Computed values

CH3C(CH)CH2(a) → CH3C(CH)CH(a) + H(a) on the W(110) facet was studied in harmonic transition-state theory on optB88-vdW//rev-vdW-DF2 (remark: the same calculation in rev-vdW-DF2 missed its lab check on barriers), where its log10 of the forward rate constant in s⁻¹ (200 °C) equals 10.9, its log10 of the forward rate constant in s⁻¹ (300 °C) equals 11.4, its log10 of the forward rate constant in s⁻¹ (400 °C) equals 11.8 and its log10 of the backward rate constant in s⁻¹ (300 °C, per site at unit coverages) equals 5.6.